PBEsol run on TbNi2B6 (space group Immm) (remark: 4f moments left out) finished: net spin moment = 0.00 μB/atom
r²SCAN+rVV10 run on NaCl-type barium monotelluride finished: net spin moment = 0.00 μB/atom
r²SCAN+rVV10 run on Zr2TeO6 (space group C2/c) finished: net spin moment = 0.00 μB/atom
r2SCAN run on Be3Sb2O6 (space group I-43m) finished: net spin moment = 0.00 μB/atom